First-principles data

According to r²SCAN+rVV10, a surface Hf atom (bonded to 3 O and 4 F, and to I of the adsorbate; 1.9 Å below the adsorbate-free surface's top heavy atom) beside reacted HfI4 (split into HfI3 (on F) and I (on Hf)) on fluorinated m-HfO2(-111) at a coverage of 18.3 F atoms nm⁻² (adsorption density 0.76 nm⁻²) (remark: the surface is metastable, as it has a lower form; other products may be lower) has a distance from Hf to its nearest bonded O neighbour of 1.97 Å, a max. Hf-O bond distance of 2.33 Å, a distance from Hf to its nearest bonded F neighbour of 2.07 Å, a max. Hf-F bond distance of 2.56 Å and a Hf–I bond length to the adsorbate of 2.76 Å.